* YBiO2F2 (space group P-4m2): r2SCAN formation energy -3.0 eV per atom
* Ta4C3 (space group C2/m): r2SCAN formation energy -0.6 eV per atom
* YbFe4Sb12 skutterudite: r2SCAN formation energy -0.1 eV per atom
* HfZrBi (space group P4/nmm): r2SCAN formation energy -0.3 eV per atom
* NiW3(PO4)6 (space group P1): r2SCAN+U formation energy -2.3 eV per atom
* NaPmBr4 (space group P2/m): r2SCAN+rVV10 formation energy -2.0 eV per atom
* CeHPo (space group P-6m2): r2SCAN formation energy -1.2 eV per atom
* NiCrTe3 (space group R-3): r2SCAN formation energy -0.2 eV per atom
* CoIr (space group R-3m): r2SCAN formation energy 0.0 eV per atom
* B2 potassium chloride: r2SCAN+rVV10 formation energy -2.3 eV per atom; vs observed: KCl (Fm-3m): formation enthalpy -437 kJ/mol (298 K)
* Mg4Pt2GaAl (space group P-6m2): r2SCAN formation energy -0.7 eV per atom
* Na3ScCr2O6 (space group C2/m): r2SCAN+U formation energy -2.6 eV per atom
* Ta8W2Ru (space group C2/m): r2SCAN formation energy -0.2 eV per atom
* Cu2UBr6 (space group C2/c): r2SCAN+rVV10 formation energy -1.1 eV per atom
* beta-Cr3Al9Si: r2SCAN formation energy -0.1 eV per atom
* PdAu3Al (space group C2/m): r2SCAN formation energy -0.3 eV per atom